PBEsol predicts that YGa2 (space group Cmcm) (on the lattice of ScGa2) has an average nearest-neighbor distance ⟨d$_{NN}$⟩ of 2.776 Å and an average of the 12 shortest interatomic distances from the Y site of 2.964 Å. r2SCAN predicts that cubic SrCaGe (space group #216) (constrained to the SrCaSi lattice) has an average nearest-neighbor distance ⟨d$_{NN}$⟩ of 3.208 Å and an average of the 8 shortest interatomic distances from the Ge site of 3.208 Å.